DFT results

## orthorhombic Ag4 Au3 (space group Immm, no. 71), +3.6% uniaxial strain along [010], other dimensions held
EAM (force field) results
remark: without LO-TO splitting
highest zone-center phonon frequency: 154 cm⁻¹

## trigonal Ga7 In1 S2 Se6 (space group P3m1, no. 156), at 2 GPa
r2SCAN+D3(BJ) results
remark: without LO-TO splitting
highest zone-center phonon frequency: 339 cm⁻¹

## trigonal Ge9 Pb7 (space group P3m1, no. 156), on the lattice of Sn7Ge9
PBEsol results
remark: without LO-TO splitting
highest zone-center phonon frequency: 264 cm⁻¹

## orthorhombic C1 V1 (space group Cmcm, no. 63), on the lattice of VB
HSE06 results
remark: without LO-TO splitting
highest zone-center phonon frequency: 513 cm⁻¹

## orthorhombic Nb1 Pd1 (space group Pmma, no. 51)
PBEsol results
remark: without LO-TO splitting
highest zone-center phonon frequency: 219 cm⁻¹

## CGeSi3 (space group R3m)
PBEsol results
remark: without LO-TO splitting
highest zone-center phonon frequency: 727 cm⁻¹

## NaYO2 (space group P63/mmc)
r2SCAN results
remark: without LO-TO splitting
highest zone-center phonon frequency: 534 cm⁻¹

## MgLa2Y (space group P4mm), -1.6% biaxial strain in the (001) plane
PBEsol results
remark: without LO-TO splitting
highest zone-center phonon frequency: 206 cm⁻¹

## CdZn3Te4 (space group R3m), +4.5% uniaxial strain along [11-20], other dimensions held
r2SCAN results
remark: without LO-TO splitting
highest zone-center phonon frequency: 185 cm⁻¹

## YNiGe (space group P4/nmm)
MACE-MPA-0 (machine-learned potential) results
remark: without LO-TO splitting
highest zone-center phonon frequency: 201 cm⁻¹

## orthorhombic Ga1 Nb1 (space group Cmcm, no. 63), -1.5% biaxial strain in the (010) plane
PBEsol results
remark: without LO-TO splitting
highest zone-center phonon frequency: 317 cm⁻¹

## rhombohedral Ba1 F2 Sr1 (space group R$\bar{3}$m, no. 166), +1.5% biaxial strain in the (0001) plane
HSE06 results
remark: without LO-TO splitting
highest zone-center phonon frequency: 276 cm⁻¹

## orthorhombic H1 O2 Rh1 (space group Pmn2$_1$, no. 31)
HSE06+D3(BJ) results
remark: without LO-TO splitting
highest zone-center phonon frequency: 3758 cm⁻¹

## tetragonal Cu1 Hf1 Ru1 Si2 (space group I$\bar{4}$m2, no. 119)
HISS results
remark: without LO-TO splitting
highest zone-center phonon frequency: 541 cm⁻¹

## Li2TiI6 (space group R-3), on the lattice of Li2HfI6
PET-OMAD-S+D3(BJ) (machine-learned potential) results
remark: without LO-TO splitting
highest zone-center phonon frequency: 287 cm⁻¹

## Al4NSb3 (space group I-42m)
LDA results
remark: without LO-TO splitting
highest zone-center phonon frequency: 578 cm⁻¹